- amorphous In-Ga-Zn oxide (In:Ga:Zn = 5:1:3), In atom (bonded to 5 O; to 6 O without the defect; 2.56 Å from the defect) at an O vacancy holding two H (charge +2; as one H on metal and a hydroxyl; the missing O was bonded to 3 In and 1 Zn; nearest metals In at 2.1 Å, In at 2.1 Å, In at 2.6 Å, Zn at 2.7 Å and In at 3.6 Å): DFT-r2SCAN (remark: such values missed their lab check, which had only other elements; a learned potential made the glass; includes a lasting rearrangement of the glass; the sign means little, as η is near 1) C_Q (e²qQ/h) of ¹¹⁵In -157 MHz, asymmetry parameter η of the electric field gradient tensor 0.99
- five-coordinate site of α-AlF3(01-12), reaction Al(py)2* + 3 F* → Al vacancy + AlF3(py)2(g) (py = pyridine) at a top Al atom (originally bonded to 5 F), lateral cell area of 1.92 nm²: ωB97M-V//r2SCAN+rVV10 (remark: not checked against measurements; a state may be metastable) E_des(etch product) 4.16 eV
- amorphous SiO2 with 4.1 Si-CH3 per nm², etch step (*O)3Si(CH3) + HF(g) + HF(g) → (*O)3SiF + CH4(g) + HF(g) (HF replacing CH3, with a second HF as the proton's relay), at the Si that starts bonded to O at 1.61, O at 1.64, O at 1.66 and C at 1.84 Å, whose 1.84 Å bond breaks, 1.45 nm² cell: transition-state theory on HSE06-D3(BJ)//r2SCAN+rVV10 with a CCSD(T) cluster correction (remark: r2SCAN+rVV10 missed its lab check on barriers; a higher saddle may lie on the way; may include the release of crowding strain; one patch of a glass that a learned potential made; one site of one small amorphous model) log10 of the rate constant in s⁻¹ for passage from the adsorbed state through the TS at 25 °C -33.6, log10 of the rate constant in s⁻¹ for passage from the adsorbed state through the TS at 250 °C -14.4, log10 of the rate constant in s⁻¹ for passage from the adsorbed state through the TS at 600 °C -4.3
- titanium (Ti) (P6_3/mmc), slip by 1/3[-12-10] on (10-10), ε_∥ = −2% (biaxial, in-plane, tension positive): DFT-r2SCAN (remark: not checked against measurements; this method probably overstates the magnetism; the true top may lie between two points) unstable stacking fault energy γ_usf with relaxation only normal to the slip plane 199 mJ/m², fractional slip displacement at the energy maximum, relaxed only along the plane normal 0.3, theoretical shear strength from the maximum slope of the γ-surface slip path, with relaxation only perpendicular to the slip plane 3.99 GPa